Computed values

According to HSE06 with spin-orbit coupling, herzenbergite (SnS) has a theoretical bandgap of 1.16 eV. Experiment gives SnS (Pnma) a band gap of 1.07 eV.
At the HSE06 level, Cs2SmYS4 (space group Pmma) (remark: 4f levels left out) shows a theoretical bandgap of 3.12 eV.
According to HSE06, Na3Dy4CuPd24O32 (space group No. 146) (remark: 4f levels left out) has a theoretical bandgap of 0.47 eV.
According to HSE06, Ba2AgTaO5 (space group No. 123) has a theoretical bandgap of 2.16 eV.
At the HSE06 level, In3SnTe3I2 (space group No. 156) shows a theoretical bandgap of 1.23 eV.
According to r²SCAN+rVV10, NaLi3Mg4Sb4 (space group No. 215) has a theoretical bandgap of 1.53 eV.
At the r²SCAN+rVV10 level, Cs2CaAt2I2 (space group No. 139) shows a theoretical bandgap of 3.85 eV.
At the HSE06 level, Ca2SnBr6 (space group No. 166) shows a theoretical bandgap of 3.03 eV.
At the HSE06 level, Ti2AuN (space group No. 194) shows a theoretical bandgap of 0.00 eV.
According to HSE06, Hf2GaAs3 (space group No. 115) has a theoretical bandgap of 0.00 eV.
At the r²SCAN+rVV10 level, Rb31Ga(BF4)2Br24Cl6 (space group Cmm2) shows a theoretical bandgap of 4.26 eV.
At the r²SCAN level, eta-AuSn4 (space group Ccce) shows a theoretical bandgap of 0.00 eV.
According to GW (G0W0 from r²SCAN), Ca3GeO5 (space group No. 130) (start: r²SCAN) has a theoretical bandgap of 5.75 eV.
At the DD-r²SCANH with spin-orbit coupling level, Ti2Co2GeTe (space group P-4m2) shows a theoretical bandgap of 1.36 eV.
According to GGA-PBEsol, CsY30N30 (space group No. 69) has a theoretical bandgap of 0.00 eV.
At the HSE06 level, MgTe2O5 (space group No. 60) shows a theoretical bandgap of 3.34 eV.